First-principles data

optB88-vdW on rev-vdW-DF2 geometries predicts that an ordered monolayer of the thiol C4H10S (R-SH → RS* + ½ H2, R = butyl) on bare tetragonal W2N(001), of the β-Mo2N type (3.64 molecules per nm², 2 per cell) (remark: not checked against measurements; the uncoated surface has a lower, rebuilt form) has an average reaction energy per adsorbate (uncoated surface and gas as reference, negative = favourable) of -2.60 eV.
PBEsol on r²SCAN geometries gives La diffusing by the vacancy mechanism in Ti5Si3 [P63/mcm] (substitutional on the Ti site, paired with a Ti vacancy, chemical potentials limited by the elemental phases or spontaneous vacancy formation, competing compounds neglected) (remark: the same calculation in r2SCAN missed its lab check; an upper bound; diffusion in real samples may be far faster) an E_a for diffusion, equilibrium c_v, Ti-rich of 5.44 eV and an E_a for diffusion, equilibrium c_v, Si-rich of 4.10 eV.